First-principles data

Formula; Symmetry; System; Theory; Electrical resistivity at 300 K [micro-ohm cm]
Al7Hf; Fm-3m; -; r²SCAN; 15.1
Nb2BP; P63/mmc; -; PBEsol; 21.1
Nb6WZn; I4/mmm; -; r²SCAN; 49.5
Ta3In; P4/mmm; +1.6% uniaxial strain along [001]; r²SCAN; 28.1
CuAl3; Pm-3n; -; r²SCAN; 14.5
AlAg2Ba; R-3m; -; PBEsol; 20.0
GaV2C; R-3m; -; r²SCAN; 24.6
RhCu4Al3; P3m1; -; PBEsol; 12.4